Simulation summary

With r2SCAN+rVV10, we obtain for the etch step (*C)3SiH + OH(g) → (*C)3Si• + H2O(g) (OH• taking H) on H/4H-SiC(0001) at a coverage of one H on every surface Si site (0.98 nm² surface cell) (remark: on the hexagonally stacked one of this polytype's two terraces) a vacuum-referenced highest occupied eigenvalue of the slab prior to the step of -6.13 eV, a pre-reaction lowest unoccupied energy level of the slab with respect to vacuum of -3.29 eV, a highest occupied eigenvalue of the reacted slab, referenced to the vacuum level, with no gas-phase products present of -5.37 eV and a position of the slab's lowest empty electronic level after the step and loss of any gaseous product (vacuum level set to zero) of -3.63 eV.